Calculated properties

r²SCAN+rVV10 gives an inhibitor layer of pinacolborane (bound by HBpin → BC6H12O2* + ½ H2) on bare Cu(111) (1.48 nm² cell, 0.7 molecules per nm²) an average length of the B–Cu bonds anchoring the molecules to the surface of 2.15 Å, an average length of the O–Cu bonds anchoring the molecules to the surface of 2.21 Å, a mean Bader charge of the largest adsorbed fragment of a molecule of -0.11 e and a change in the surface-normal dipole moment per cell compared with the uninhibited surface, positive if its positive end is on the vacuum side of 0.71 e Å.